{"formula": "amorphous oxide of In and Zn in the atomic ratio 5:1", "case": "In atom (bonded to 5 O; 3.67 Å from the defect) at an O vacancy (charge +2; the missing O was bonded to 3 In; nearest metals In at 2.5 Å, In at 2.6 Å, In at 2.6 Å, In at 3.4 Å and In at 3.4 Å)", "xc": "LAK on r2SCAN geometries", "remark": "such values missed their lab check, which had only other elements; a learned potential made the glass", "¹¹⁵In NQCC (C_Q) [MHz]": 165}
{"formula": "amorphous In-Ga oxide (In:Ga = 3:1)", "case": "In atom (neighbours O at 2.10, 2.13, 2.14, 2.22 and 2.24 Å; H at 1.97 Å; nearest metal In at 3.15 Å; 1.97 Å from the defect) at an O vacancy holding one H (charge +1; as H on metal; the missing O was bonded to 3 In; nearest metals In at 2.2 Å, In at 2.5 Å, In at 2.6 Å, In at 2.8 Å and Ga at 3.0 Å)", "xc": "LAK on r2SCAN geometries", "remark": "such values missed their lab check, which had only other elements; a learned potential made the glass", "¹¹⁵In NQCC (C_Q) [MHz]": -87, "asymmetry η_Q of the quadrupole coupling tensor": 0.83}
{"formula": "amorphous In2O3", "case": "In atom (bonded to 6 O; 2.81 Å from the defect) at an O vacancy holding two H (charge +2; as one H on metal and a hydroxyl; the missing O was bonded to 4 In; nearest metals In at 2.0 Å, In at 2.3 Å, In at 2.4 Å, In at 2.9 Å and In at 4.0 Å)", "xc": "LAK on r2SCAN geometries", "remark": "such values missed their lab check, which had only other elements; a learned potential made the glass", "¹¹⁵In NQCC (C_Q) [MHz]": -115}
{"formula": "a-InGaZnO (In:Ga:Zn = 2:3:1)", "case": "In atom (bonded to 5 O; 3.11 Å from the defect) at interstitial H (charge +1; as a hydroxyl; nearest metals Ga at 2.3 Å, Ga at 2.6 Å, In at 2.6 Å, In at 3.0 Å and Ga at 3.0 Å)", "xc": "LAK on r2SCAN geometries", "remark": "such values missed their lab check, which had only other elements; a learned potential made the glass", "¹¹⁵In NQCC (C_Q) [MHz]": 163}